DFT results

1. LaRhSi (P4/nmm): DFT-PBEsol bulk modulus 64 GPa
2. Ag3CuAl2 (P3m1): DFT-PBEsol bulk modulus 111 GPa
3. TiFeCuIn (F-43m): DFT-PBEsol (remark: not the ground state) bulk modulus 139 GPa
4. AgZrSe2 (P-3m1): PET-MAD-S 1.6 (machine-learned potential) bulk modulus 75 GPa
5. Ga2BAlN3P (Pm): SevenNet-l3i5 (machine-learned potential) bulk modulus 142 GPa
6. magnesium diazide (Fddd): DFT-PBEsol bulk modulus 9 GPa
7. KGaSe2 (C2/c): PET-OMAD-S (machine-learned potential) bulk modulus 16 GPa
8. Zr2AlB6 (R-3m): DFT-PBEsol bulk modulus 229 GPa
9. SrAgZn (P4/nmm): DFT-PBEsol bulk modulus 39 GPa
10. RbNaZn2As2 (P-3m1): GAM bulk modulus 26 GPa
11. Rb3BrI2 (P-3m1): N12 bulk modulus 10 GPa
12. Ti3AgN (P6_3/mmc): DFT-PBEsol bulk modulus 148 GPa
13. Ba2FeInO6 (Fm-3m): DFT-PBEsol (remark: not the ground state) bulk modulus 149 GPa
14. Ga4P3N (Cm): DFT-r2SCAN bulk modulus 99 GPa
15. TaNbAs2O10 (Amm2): HISS bulk modulus 119 GPa
16. TiTaCu2 (P2/m): DFT-PBEsol bulk modulus 150 GPa